Calculated properties

At the r2SCAN level, the (1 0 5) surface of CaZnBi<sub>2</sub> (No. 139) shows a work function of 3.68 eV.